Computed values

Q: What does PBEsol give for Sn2SeS (Pm) (remark: doubtful: it includes the strain energy of another functional's geometry)?
A: The energy of mixing from SnSe and SnS in the Cmcm structure is 8.400 meV/atom.